Simulation summary

Compound & Space group & System & Theory & Remark & Result \\
\hline
ligand exchange between [SnF$_{3}$(OH)$_{3}$]²⁻ and HF in water (yielding [SnF$_{4}$(OH)$_{2}$]²⁻ + H$_{2}$O) & - & - & r2SCAN-D4/SMD//B3LYP-D4 with no outer waters & not checked against measurements, and ωB97M-V/SMD's mean absolute error on binding constants is 8.1 log units & log K$_{eq}$ at 25 °C 9.7 \\
Ir & Fm-3m & free-standing 0.27 nm thick (110) film, 2 atomic layers, 300 K, current along [001] & PBEsol on rescaled r2SCAN geometries & not checked against measurements & width-normalised Sharvin conductance G$_{Sh}$/W 4.70 G₀/nm; Sharvin conductance per unit area 1.34 ×10¹⁵ S/m²; specific ballistic conductance (G/A) divided by its bulk value 0.653; CRTA conductivity divided by the bulk value at identical τ 0.317 \\
isolated neutral Sc–Te atom pair & - & state: lowest found, energy reference: free atoms & scalar-relativistic MP2 & not checked against measurements & V(r = 1.2 Å) 80.53 eV; V(r = 1.3 Å) 54.26 eV; V(r = 1.4 Å) 36.62 eV; V(r = 1.5 Å) 24.61 eV; V(r = 1.6 Å) 15.96 eV; V(r = 1.8 Å) 5.219 eV \\
amorphous In-Ga-Zn-O (In:Ga:Zn = 1:1:4) & - & O atom (neighbours Zn at 1.97 Å (which has 5 O), In at 2.09 Å (5 O), Zn at 2.10 Å (5 O), In at 2.22 Å (5 O); 2.57 Å from the defect) at interstitial H (charge 0; as H on metal; nearest metals Zn at 1.7 Å, In at 2.0 Å, Zn at 2.7 Å, In at 2.8 Å and Zn at 3.2 Å) & HSE06 on r2SCAN geometries & a learned potential made the glass; the structure isn't a minimum in HSE06; this form is never the stable one in HSE06 & s-channel spin population in the atom's projector augmented-wave sphere 0.002 electrons; spin-up minus spin-down p occupancy of the atom's PAW sphere 0.105 electrons \\
Σ9 (7 7 10)/(-1 -1 14)[1-10] asymmetric tilt grain boundary in bcc Mo & - & - & r2SCAN + Landauer transport & this method missed its lab check; may not be converged & Sharvin-corrected specific resistance 1.18 fΩ m²; average reflection probability R for electrons incident from the (7 7 10) grain 58.4 %; average reflection probability R for electrons incident from the ($\bar{1}$ $\bar{1}$ 14) grain 59.4 %; specific Landauer conductance (per unit area) 0.5011 ×10¹⁵ S/m² \\
Si on Al's site in a stack of amorphous Al2O3 between Ru(0001) electrodes & - & 2.4 Å from the electrode's outer plane at interface 1, at a site bonded to 3 O + 2 Ru, 10.5×10¹³ per cm² & LAK & one site in one model; not checked against measurements & formation energy at the electrode's Fermi level (against Si and fcc Al) 1.25 eV \\
amorphous TiO$_{2}$ surface with an OH density of 4.1 nm⁻² & - & reaction O-H* + Si(nPr)(OMe)3 → O-Si(nPr)(OMe)2* + MeOH (Si(nPr)(OMe)3 = trimethoxy(propyl)silane), surface cell area 1.46 nm² & rev-vdW-DF2//r2SCAN+rVV10 & r2SCAN+rVV10 missed its lab check on barriers; one patch of a glass that a learned potential made; the saddle covers only part of the step; the saddle may be that of another motion & ΔE‡ (from the adsorbed state) 0.62 eV; transition-state energy relative to the separated reactants -0.55 eV \\
non-crystalline Si$_{3}$N$_{4}$ with 4.3 surface NH$_{2}$ and 4.3 surface NH per square nanometer & - & reaction [C5H9O2]* + Mo(CO)6 → [C5H9O2]Mo(CO)5* + CO at a full inhibitor layer of pivalic acid (bound by tBuCOOH + NH2* → C5H9O2* + NH3; 3.4 per nm²), less one molecule per cell,, 1.16 nm² supercell, gas pressure 10 Pa & transition-state theory on rev-vdW-DF2//r2SCAN+rVV10 & not checked against measurements; its edge-sharing tetrahedra may be unusually reactive; one patch of a glass that a learned potential made; the slab has a lower form; with estimated vibrations & Arrhenius activation energy of the reaction from the adsorbed state at 250 °C 1.46 eV; lg(k/s⁻¹) for the reaction starting from the adsorbed state, 250 °C -1.4; base-10 logarithm of the reverse rate coefficient in s⁻¹ at 250 °C 8.5; base-10 logarithm of the reactive sticking coefficient, 250 °C -14.0 \\
gaseous MoCl5(NHMe2)⁻ & - & triplet, anion of: pentachloro(dimethylamine)molybdenum & ωB97X-D3(BJ) & - & largest Cl–Mo–N bond angle 173 deg \\
Ti occupying a Ni site at the coincidence-site-lattice Σ9 (221)[1$\bar{1}$0] symmetric tilt boundary in CsCl-type NiAl & - & 1 solute atom per 0.74 nm² & PBEsol & not checked against measurements & E$_{seg}$,min (from a substitutional site in bulk NiAl, negative if bound) -1.17 eV \\
gaseous WO(NMe2)2 & - & name: bis(dimethylamido)oxotungsten & PBE0-D3(BJ)//ωB97X-D3(BJ) & not checked against measurements & vertical ionization energy 6.27 eV; adiabatic ionisation potential (AIP) 6.23 eV; electron affinity (adiabatic) 0.29 eV; vertical detachment energy (VDE) of the anion 0.93 eV \\
F-terminated Si(111) (one F per surface Si atom) & - & etch step (*Si)SiF3 + HCl(g) → *SiH + SiClF3(g) (HCl breaking the last Si-Si back bond; once the site has reacted with 2 F2), cell area 1.15 nm² & RPBE//r2SCAN+rVV10 & not checked against measurements; a better way to the gas may need less; an adsorbed atom starts beneath the surface; may include the relief of strain in an etched pit; other bonds change too; the product probably lies well above its usual form & energy required to desorb the volatile reaction product -0.37 eV \\